Computed values

crystal & space group & functional & result \\
\hline
garnet-type La₃Lu₂Ga₃O₁₂ & - & r²SCAN & calculated Kane energy at the minimum direct band gap 2.31 eV \\
SrNi4O8 & R-3m & r2SCAN+U & calculated Kane energy at the minimum direct band gap 0.00 eV; calculated absorption onset relative to the band gap 0.71 eV; birefringence value (Δn) at λ = 589 nm 1.613; index of refraction at 589 nm 3.61 \\